[r2SCAN+D3(BJ)] InBr3 (space group C2/m), sheet, 2 layers: ionization energy = 7.6 eV
[r2SCAN] NaAuO₂ (space group No. 63), (100) facet, 7.2 Å thick film: ionization energy = 4.8 eV